compound  symmetry  case  functional  remark  summed spin population Σρ(Ca) [electrons]  summed spin population Σρ(F) [electrons]  summed spin population Σρ(Hf) [electrons]  summed spin population Σρ(O) [electrons]
monoclinic HfO2  P21/c  (F_O + Ca_Hf) complex, charge 0, spin 1/2, on the O site with 3 Hf at a mean 2.08 Å, about C1 symmetry  PBEsol on HSE06 geometries  this charge is never the stable one  0.01  0.00  -0.01  1.00